Computed values

nickel vacancy in amorphous Ni55W45, mean over sites; r2SCAN (remark: not checked against measurements; a learned potential made the glass; sites were chosen for an easy hop of the host's atom); barrier for a neighbouring Ni atom to hop in: 0.79 eV